First-principles data

Compound; Symmetry; Case; Method; Remark; Result
Ta5V2; R-3m; -; PET-OMat-S (machine-learned potential); -; lowest optical phonon at the zone centre (negative if imaginary) 80.52 cm⁻¹
AsCl5; P21/c; -; PET-OMat-S (machine-learned potential); doubtful: it includes the strain energy of another functional's geometry; formation energy -0.63 eV per atom
ordered CdGe0.5Si0.5N2; I-42m; -; PBEsol; -; hole mass (harmonic mean over directions) 1.389 m_e
orthorhombic URe2; -; biaxially strained by +3% in the (001) plane; TASK; -; density of states within about 0.4 eV of the Fermi level 1.448 states/eV per atom
PtNi2Si6; I4/mmm; -; MACE-MPA-0 (machine-learned potential); -; "shear modulus (Hill average) 31.63 GPa; Young's modulus (Hill average) 88.62 GPa; elastic constant C11 192.7 GPa; elastic constant C12 118.2 GPa; elastic constant C13 128.2 GPa; elastic constant C33 205.5 GPa"
DyLuNi2Ga4; Amm2; -; PBEsol; not the ground state; "density of states within about 0.2 eV of the Fermi level 1.264 states/eV per atom; spin polarisation near the Fermi level -66.72 %; largest spin moment on one atom 4.759 μB"
Rh3Zn2As; P-3m1; -; WC; -; density of states within about 0.2 eV of the Fermi level 0.384 states/eV per atom
Mg3Cd2HgTe6; Cm; +3% strain along the [100] axis, no transverse cell relaxation; PBEsol; -; mean electron effective mass 0.09 electron masses
InSbTe2; P4/mmm; -; GAM; doubtful; "Poisson's ratio (Hill average) 0.305; longitudinal speed of sound in a polycrystal 2.905 km/s; transverse speed of sound in a polycrystal 1.538 km/s; elastic Debye temperature 157.5 K"
FeRh2Ga; P4/mmm; -; PET-OMat-S (machine-learned potential); without LO-TO splitting; highest zone-center phonon frequency 245 cm⁻¹
C2H8NO2P; P2_1/c; -; r2SCAN+D3(BJ); -; formation energy -0.67 eV per atom
C8H8I4; P2_1/c; -; HSE06+D3; -; volume 16.0 Å³ per atom
CoAu2CuIn2; P3m1; -; vdW-DF2; -; net magnetic moment 0.10 μB per atom
Rh5Fe; P4/mmm; at p = 5 GPa; rMS-RPBEl; not the ground state; "density of states within about 0.2 eV of the Fermi level 1.150 states/eV per atom; spin polarisation near the Fermi level 2.73 %; largest spin moment on one atom 2.712 μB"
YAlGaN3; Imm2; -; r2SCAN; -; hole mass (harmonic mean over directions) 0.477 m_e
Y2CoIr2Pd; C2/m; -; r2SCAN; not the ground state; net magnetic moment 0.36 μB per atom